| Crystal | Space group | Case | Method | Result |
|---|---|---|---|---|
| (010) TiNb2Mo3 surface | Amm2 | 9.1 Å film | HSE | density of states N(E) averaged over approximately E_F ± 0.2 eV 0.804 states/eV per atom |
| Sn4Si3C | Cm | - | GGA-PBEsol | volume per atom 24.1 Å³/atom |